DFT results

The reaction B-O-H* + Ti(OMe)4 → B-O-Ti(OMe)3* + MeOH (next cycle's ligand exchange; following O-H* + BCl3 → O-BCl2* + HCl and then O-BCl2* + H2O → O-BCl(OH)* + HCl and then O-BCl(OH)* + H2O → O-B(OH)2* + HCl; the grafted B is bonded to one O of the surface) on α-cristobalite SiO2(101) with 4.9 single silanols per nm² (1.63 nm² cell) was studied in transition-state theory on rev-vdW-DF2//r2SCAN+rVV10 (remark: r2SCAN+rVV10 missed its lab check on barriers; the products lie above the transition state), where its log10 of the rate constant (s⁻¹) for reaction from the adsorbed state at 100 °C equals 6.9, its log10 of the rate constant (s⁻¹) for reaction from the adsorbed state at 200 °C equals 8.0, its log10 of the rate constant (s⁻¹) for reaction from the adsorbed state at 300 °C equals 8.8 and its log10 of the rate constant (s⁻¹) for reaction from the adsorbed state at 400 °C equals 9.3.